{"compound": "polar orthorhombic Hf₀.₅Zr₀.₅O₂(111) thin film (space group Pca2_1) with platinum (111) top and bottom electrodes shorted together", "system": "6 cation planes thick, ordered alloy, fcc Pt strained to fit the film, abrupt single-domain model, polarization counted from cubic fluorite, with 1/2 O added for each outermost cation at its top interface, at the top electrode", "method": "PBEsol with a finer k-mesh on r²SCAN+rVV10 geometries", "remark": "the same calculation in r2SCAN+rVV10 missed its lab check; an electrode reconstructed; includes any change in the interface's bonding", "switching-induced shift of the electron injection barrier (P away from minus toward the electrode) [eV]": -0.36}
{"compound": "α-cristobalite SiO2(101) with 4.9 single silanols per nm²", "system": "band of the bend of OH bonded to Si (2 modes per cell) at the reacting site after the step O-MoCl4* + SiH4 → O-MoHCl3* + SiH3Cl (earlier: MoCl5 binds at O-H and loses Cl as HCl), 1.6 nm² cell", "method": "PBEsol", "remark": "not checked against measurements; the product may have lower forms", "per-cell infrared absorption intensity for light polarized normal to the surface [km/mol]": 58}
{"compound": "antiparallel bilayer of GaSe-type GaTe sliding from AbbA BaaB to AbbA CbbC stacking", "system": "stacking order: bottom → top, anions: uppercase", "method": "rev-vdW-DF2", "remark": "not checked against measurements; sensitive to the choice of valence shells", "interlayer binding energy (in AbbA CbbC stacking) [meV/Å²]": 15.80, "barrier to interlayer sliding starting from AbbA CbbC stacking [meV per unit cell]": 23.07, "sliding barrier per area (out of AbbA CbbC stacking) [meV/Å²]": 1.589, "energy barrier to sliding out of AbbA BaaB stacking [meV per unit cell]": 17.25, "peak interlayer shear stress (out of AbbA CbbC stacking) [MPa]": 340}
{"compound": "anatase TiO₂(101) with a fluorinated surface of 5.2 terminal and 5.2 bridging F per nm²", "system": "etch step *TiF + *O + HF(g) + H2O(g) → *TiF-F + *O-H + H2O(g), where F is shared with Ti (HF splitting its H-F bond over TiF and O, with H2O as the proton's relay), at a site with one Ti that starts bonded to O at 1.86, O at 1.93, O at 1.93, O at 1.96, O at 2.00 and F at 1.98 Å, 1.16 nm² cell", "method": "HSE06-D3(BJ)//r²SCAN+rVV10", "remark": "not checked against measurements; a barrierless path may exist; a higher saddle may lie on the way; the saddle covers only a later part of the step", "activation energy relative to the start of the reaction path [eV]": 0.73, "transition-state energy relative to the separated reactants [eV]": 0.00, "maximum energy increase from any state to any later state along the reaction path, counting desorption [eV]": 1.42}
{"compound": "CH₃CNCH₂* dissociation to CH₃CNCH* + H* on the CoSi₂(110) surface exposing both Co and Si", "method": "rev-vdW-DF2", "remark": "not checked against measurements", "surface reaction energy ΔE, each adsorbate in its own cell [eV]": 0.36}
{"compound": "perovskite SrTiO₃ with 2 Sr replaced by Ba and 2 Ti by Zr in a supercell of 8 formula units", "system": "one SQS supercell, zero stress, Cc symmetry, apc ≤ bpc ≤ cpc", "method": "LDA", "remark": "the same calculation in PBEsol on the r2SCAN+rVV10 structure missed its lab check", "ε∞,aa": 5.72, "relative permittivity at optical frequencies for E ∥ b": 5.72, "high-frequency relative permittivity parallel to the c axis": 5.52}
{"compound": "amorphous In-Ga oxide (In:Ga = 2:1)", "system": "O atom (bonded to 3 In and 1 Ga; 3.69 Å from the defect) at an O vacancy holding one H (charge -1; as H on metal; the missing O was bonded to 1 In and 2 Ga; nearest metals In at 1.5 Å, Ga at 2.1 Å, Ga at 2.1 Å, In at 3.2 Å and Ga at 3.4 Å)", "method": "LAK on r²SCAN geometries", "remark": "such values missed their lab check; a learned potential made the glass; the structure isn't a minimum in HSE06; it may ionize in a larger cell; metals trap two of the electrons, and in HSE06 such forms are almost never as stable as charge +1", "C_Q(¹⁷O) [MHz]": 2.47}
{"compound": "the gas-phase protolysis B(CH3)3 + CH3SH → B(CH3)2(SCH3) + CH4", "method": "ωB97M-V//ωB97X-D3(BJ)", "ΔrH(298 K) [kJ mol⁻¹]": -87.2, "reaction Gibbs energy ΔrG at 100 °C and 1 bar [kJ mol⁻¹]": -77.3, "reaction Gibbs energy ΔrG at 200 °C and 1 bar [kJ mol⁻¹]": -75.0, "reaction Gibbs energy ΔrG at 300 °C and 1 bar [kJ mol⁻¹]": -72.8, "reaction Gibbs energy ΔrG at 400 °C and 1 bar [kJ mol⁻¹]": -70.6}
{"compound": "ligand-exchange pathway from WOF₄ + TiCl₄ to WOClF₃ + TiCl₃F in the gas phase", "method": "ωB97M-V//ωB97X-D3(BJ)", "remark": "not checked against measurements", "ΔrH(298 K) [kJ mol⁻¹]": 0.1, "reaction Gibbs energy ΔrG at 100 °C and 1 bar [kJ mol⁻¹]": -8.7, "reaction Gibbs energy ΔrG at 200 °C and 1 bar [kJ mol⁻¹]": -11.1, "reaction Gibbs energy ΔrG at 300 °C and 1 bar [kJ mol⁻¹]": -13.6, "reaction Gibbs energy ΔrG at 400 °C and 1 bar [kJ mol⁻¹]": -16.1}
{"compound": "protolytic elimination of CH₃OH from SiH₃OCH₃ + H₂ to form SiH₄ in the gas phase", "method": "PW6B95-D3(BJ)//ωB97X-D3(BJ)", "ΔrH(298 K) [kJ mol⁻¹]": 74.9}
{"compound": "beta-Ga₂O₃", "space_group": "C2/m", "system": "Mg_Ga-F_O pair, charge +1, spin 1/2, on the O site with 3 Ga at a mean 1.91 Å and the Ga site with 6 O at a mean 2.00 Å, about C1 symmetry, nucleus: O with 3 Ga at 1.85 to 1.93 Å, 2.77 Å from the atom with the most spin", "method": "PBEsol on HSE06 geometries", "isotropic ¹⁷O hyperfine constant A_iso [MHz]": -3.26, "A_dip(¹⁷O) (A∥ = A_iso + 2A_dip) [MHz]": -9.69, "¹⁷O quadrupole coupling constant [MHz]": 5.84, "Voronoi atomic spin population ρ [electrons]": 0.060}
{"compound": "CH₃OH* → CH₂OH* + H* on Ir(111) precovered with 9.7 O/nm²", "system": "simulation cell of 1.03 nm² in the surface plane", "method": "rev-vdW-DF2", "remark": "this method missed its lab check on clean surfaces' barriers; the barrier may be too high, as the path starts above the reactants' lowest state; the layer rearranges into a higher form than its reference, and a lower one may exist; the search may have missed a lower arrangement of the layer", "apparent activation barrier, referenced to the gas-phase reactant [eV]": 0.67, "ETS(covered) − ETS(clean), both relative to the gas phase [eV]": 0.66}
{"compound": "reaction RhCp(CO)2* → Rh(cyclo[CCHCHCHCH])(CO)2* + H* on Rh(211) precovered with 7.3 CO per nm²", "system": "simulation cell of 1.78 nm² in the surface plane", "method": "harmonic transition-state theory on r²SCAN+rVV10//rev-vdW-DF2", "remark": "the same calculation in rev-vdW-DF2 missed its lab check on clean surfaces' barriers; the barrier may be too high, as the path starts above the reactants' lowest state; the slab's lower magnetic state isn't used; may be too fast, as any rise to the separated fragments isn't counted", "log10(k1/s⁻¹), forward step, T = 200 °C": 2.7, "log10(k1/s⁻¹), forward step, T = 300 °C": 4.6, "log10(k1/s⁻¹), forward step, T = 400 °C": 5.9, "log10 of the reactive sticking probability at 300 °C, assuming no blocking by the layer": 0.0}
{"compound": "t-HfO₂ (101) slab in vacuum (P42/nmc, 6 cation layers)", "system": "hkl for a 3.6 × 3.6 × 5.2 Å cell, bare, 1 × (Hf → Ba) and 1 V_O per 45 Å² cell, dopants mid-slab", "method": "r²SCAN on r²SCAN+rVV10 geometries", "remark": "not checked against measurements; includes the doped film's leaving its phase", "incorporation energy per Ba dopant from rocksalt BaO, with monoclinic HfO₂ as by-product [eV per Ba]": -0.139, "absolute change in vacuum-level offset upon doping [eV]": 0.48}
{"compound": "zinc-blende GaSb", "system": "Hᵢ-Si_Sb pair, charge 0, C3v symmetry, local vibrational mode: the 3rd highest of 4, 2-fold degenerate", "method": "RPBE at r²SCAN's lattice", "harmonic vibrational frequency (64-site supercell, single k-point) [1/cm]": 357}
{"compound": "single V atom adsorbed on Al(111)", "method": "PBEsol", "remark": "the same calculation in r2SCAN+rVV10 missed its lab check on metal adatoms", "energy change on adsorbing an isolated atom on the surface (negative if bound) [eV]": -3.315}
{"compound": "a-In-Zn-O (cation ratio In:Zn = 2:1)", "system": "In atom (bonded to 6 O at 2.12 to 2.35 Å), defect-free, melt-quenched sample 5", "method": "HSE06 on r²SCAN geometries", "remark": "such values missed their lab check, which had only other elements; a learned potential made the glass", "¹¹⁵In nuclear quadrupole coupling constant (C_Q) [MHz]": 138}
{"compound": "reaction Ti(N(CH3)2)3Cp(g) + 1/3 Si3H8(g) → TiSi(s) + 3 CH3NCH2(g) + 5/2 C2H4(g) + 1/3 H2(g)", "method": "ωB97M-V with measured sublimation enthalpies and rev-vdW-DF2's formation energy of the solid", "remark": "this method missed its lab check", "enthalpy of reaction at 298 K [eV]": 2.93}
{"compound": "oxygen vacancy near the interface of nitridation-treated SiO₂ on the polar surfaces of 4H-SiC", "system": "0.4 Å into the amorphous SiO2 from interface 1, the Si face, (0001), of 4H-SiC against nitrided SiO2, total charge +1, reaction: Si-H-Si → Si-Si + H on a nearby anion", "method": "r²SCAN", "remark": "one path at one site in one model; not checked against measurements", "forward activation energy [eV]": 1.80, "ETS − EFS [eV]": 1.17, "energy of reaction (final minus initial state) [eV]": 0.63}
{"compound": "bare m-HfO₂(-111) surface", "system": "N atom (bonded to 2 C and Zr; one of 2 alike) of intact adsorbed Zr(NMe2)4, 0.76 nm⁻² coverage", "method": "r²SCAN+rVV10", "minimum bond distance r_min(N–C) [Å]": 1.44, "length of the longest nitrogen–carbon bond [Å]": 1.45, "N–Zr bond length [Å]": 2.09, "vertical position with respect to the top non-H surface atom prior to adsorption [Å]": 2.7}
{"compound": "HfSiO₄", "space_group": "I4₁/amd", "system": "point defect Sc_Hf, charge 0, spin 1/2, about C1 symmetry, nucleus: Sc with 8 O at 2.08 to 2.71 Å, part of the defect, 2.71 Å from the atom with the most spin", "method": "r²SCAN on HSE06 geometries", "remark": "a lower, rearranged state exists", "Voronoi atomic spin population ρ [electrons]": -0.002}
{"compound": "the gas-phase protolysis Ti(NH2)Cl3 + NH3 → Ti(NH2)2Cl2 + HCl", "method": "r²SCAN-D4//ωB97X-D3(BJ)", "remark": "the same calculation in ωB97M-V missed its lab check on activation energies; the saddle lies below the separated products", "298 K activation enthalpy for the singlet channel measured from the separated-reactant asymptote [kJ mol⁻¹]": 47.7}
{"compound": "In-Ga-Zn oxide (amorphous, 10:1:1 metal atomic ratio)", "system": "In atom (bonded to 5 O; 3.06 Å from the defect) at interstitial H (charge -1; as H on metal; nearest metals In at 1.7 Å, In at 2.0 Å, In at 3.1 Å, In at 3.5 Å and Ga at 3.7 Å)", "method": "r²SCAN", "remark": "such values missed their lab check, which had only other elements; a learned potential made the glass; usually not the lowest form at this charge", "¹¹⁵In nuclear quadrupole coupling constant (C_Q) [MHz]": 330, "EFG asymmetry parameter η": 0.69}
{"compound": "diamond (C)", "system": "point defect Cd_C, charge 0, spin 1, about C3v symmetry, nucleus: C with 4 C at 1.52 to 1.54 Å, 3.68 Å from the atom with the most spin, mean of 6 alike", "method": "PBEsol on HSE06 geometries", "¹³C isotropic hyperfine parameter a_iso [MHz]": 3.01, "¹³C anisotropic hyperfine parameter b (A∥ = a + 2b) [MHz]": 0.76, "Voronoi atomic spin population ρ [electrons]": 0.010}